Calculated properties

We ran r2SCAN+D3(BJ)+SOC on Sn₃AuPd₁₂ (P4/mmm, #123) and found that its density of electronic states g(E) within roughly 0.4 eV on either side of the Fermi level is 0.662 states/eV per atom.
When Mo₄TaCN₄ (P3m1, #156) is calculated with WC, the density of electronic states g(E) within roughly 0.4 eV on either side of the Fermi level is 0.394 states/eV per atom.